First-principles data

Compound	Symmetry	Case	Method	Remark	Result
Ba5Mg	P4/mmm	(110) surface, 6.1 Å film	AM05	doubtful	average DOS within approximately ±0.2 eV of the Fermi level 1.065 states/eV per atom
AgAuHf	P4/nmm	(100) surface, 8.6 Å thick film	r2SCAN meta-GGA	-	WF 3.69 eV
Br2CsI	R-3m	-	vdW-DF3-opt1	-	lowest ω_opt(Γ) (< 0 if imaginary) 49.19 cm-1
Ag7Au2PdSn2	Cm	-	MACE-MPA-0 (machine-learned potential)	-	θD from elastic constants 168.0 K
ordered TiSi0.5Ge1.5	Pm	-	GGA-PBEsol	-	cell volume per atom 15.2 Å^3/atom
AlClH4Na2O4	P4/nmm	neutral point defect Na_Al, 48-atom supercell, referenced to the pure elements	r2SCAN+D4	-	defect formation enthalpy ΔHf 9.66 eV
NbRuRhAl	P4mm	(110) surface, 4.2 Å film	r2SCAN+SOC	-	WF 4.54 eV
Pd2InSb	P21/c	-	HSE06 hybrid DFT	-	theoretical energy band gap 0.00 eV
CoFe3Ni3Pt	P4mm	point defect Pd_Ni (next to 4 Fe, 4 Ni and 4 Pt), 1 in every 12 substituted	r2SCAN meta-GGA	-	average DOS within approximately ±0.4 eV of the Fermi level 0.736 states/eV per atom; spin polarization P close to the Fermi level -56.29 %; total magnetic moment per cell 50.6 Bohr magnetons; largest atomic spin magnetic moment 3.068 Bohr magnetons
Bi2Ga	I4/mmm	(100) surface, 9.3 Å thick film	GGA-PBEsol	-	WF 4.15 eV
SbY3	P1	neutral point defect V_Y (14-fold site), 32-atom supercell, Y-rich conditions	HSE06 hybrid DFT	doubtful: it includes the strain energy of another functional's geometry	defect formation enthalpy ΔHf 2.16 eV
FeMn4Ta5	P4/mmm	(110) surface, 6.4 Å thick film	HISS	doubtful: the cells may be in different spin or electronic states, so their differences needn't come from the stated change	average DOS within approximately ±0.2 eV of the Fermi level 0.441 states/eV per atom; spin polarization P close to the Fermi level -22.63 %